Computed values

- ordered In0.5Al0.5O (R-3m), neutral indium monovacancy, 28-atom cell: DFT (r2SCAN) (remark: doubtful: the moment doesn't fit the electron count, so bands are partly filled on this k-mesh) net magnetic moment of the simulation cell (spin only) 0.525 μB, maximum local spin moment 0.028 μB
- ZrS2 (P6_3mc), chlorine replacing sulfur (site 1 of 2), 1 in 16: rVV10 (remark: doubtful) net magnetic moment of the simulation cell (spin only) 0.297 μB, maximum local spin moment 0.044 μB
- AlSCl (C2/m), phosphorus replacing sulfur, 1 in 12: vdW-DF-cx net magnetic moment of the simulation cell (spin only) 1 μB, maximum local spin moment 0.595 μB
- Na4NpO5 (I4/m), chlorine replacing oxygen (6-fold site), 1 in 15: PBEsol+U net magnetic moment of the simulation cell (spin only) 4 μB, maximum local spin moment 1.953 μB
- zinc-blende CdTe, ruthenium replacing cadmium, 1 in 16: DFT (r2SCAN) net magnetic moment of the simulation cell (spin only) 2 μB, maximum local spin moment 1.513 μB
- orthorhombic BeSiN2 (Pna21), Co substituting for Si, 1 in 8: TM net magnetic moment of the simulation cell (spin only) 2.963 μB, maximum local spin moment 2.075 μB
- K6InTe4Cl (P6_3mc), antimony replacing tellurium (4-fold site), 1 in 8: DFT (r2SCAN) net magnetic moment of the simulation cell (spin only) 1 μB, maximum local spin moment 0.377 μB
- RbNaIrF6 (P312), neutral sodium self-interstitial, 27-atom cell: DFT (PBEsol) net magnetic moment of the simulation cell (spin only) 2 μB, maximum local spin moment 0.382 μB